Simulation summary

* rhombohedral InSe (0001) on tetragonal HfO2 (101): r2SCAN+rVV10 work of separation 0.291 J/m², shortest distance across 3.11 Å, interface dipole -0.175 eV
* Fm-3m Cu(111) on P312 SrGeTeO6(11-22), fit 2: r2SCAN+rVV10 (remark: this method failed a lab check: work of separation) work of separation 1.26 J/m²
* F-43m InP(110) on R-3m B(11-20): r2SCAN+rVV10 work of separation 2.13 J/m², shortest distance across 1.92 Å, interface dipole 0.452 eV
* Fm-3m ErAs(100) on Fm-3m TaN(100): r2SCAN+rVV10 work of separation 1.39 J/m², shortest distance across 2.34 Å, contact potential 0.967 eV
* F-43m GaAs(110) on C2/c ZrMo2O8(001): r2SCAN+rVV10 work of separation 0.555 J/m², shortest distance across 2.09 Å, interface dipole 0.0829 eV
* P-31m CdAs2O6(10-12) on P42/mnm SnO2(100): r2SCAN+rVV10 work of separation 1.04 J/m², shortest distance across 1.99 Å, interface dipole 0.197 eV
* Zr3O (0001) on Bi2Te2S (0001): r2SCAN+rVV10 (remark: this method failed a lab check: work of separation) work of separation 2.08 J/m²
* ThO2 (111) on PrSF (001): r2SCAN+rVV10 work of separation 0.437 J/m², shortest distance across 2.46 Å, interface dipole -0.664 eV
* Pbam Bi2Al4O9(010) on Fd-3m Si(100), fit 2: r2SCAN+rVV10 work of separation 1.31 J/m², shortest distance across 1.62 Å, interface dipole -1.45 eV
* Ni (110) on CaB2O4 (001): r2SCAN+rVV10 (remark: this method failed a lab check: work of separation) work of separation 0.897 J/m²
* P63/mmc Zr(10-10) on Pnma Ir2Si(001): r2SCAN+rVV10 work of separation 5.71 J/m², shortest distance across 2.54 Å, contact potential -1.22 eV
* Lu2Ti2O7 (100) on Zr3GeO8 (001): r2SCAN+rVV10 work of separation 2.09 J/m², shortest distance across 1.98 Å, interface dipole -0.276 eV
* BiGaO3 (100) on Si2N2O (110): r2SCAN+rVV10 work of separation 2.44 J/m², shortest distance across 1.62 Å, interface dipole -1.22 eV
* P42/mnm NiF2(101) on C2/c Ta2O5(100): r2SCAN+rVV10 work of separation 2.28 J/m², shortest distance across 2.00 Å, interface dipole -0.0366 eV
* Mo(110) on Sr2TiO4(001) (K2NiF4 structure): r2SCAN+rVV10 (remark: this method failed a lab check: a work of adhesion's change between two substrates) work of separation 1.25 J/m², work of adhesion (at most twice the metal's surface energy) 1.25 J/m², contact angle 129 degrees
* CsH (100) on Ge (100): r2SCAN+rVV10 work of separation 0.624 J/m², shortest distance across 1.58 Å, interface dipole -1.58 eV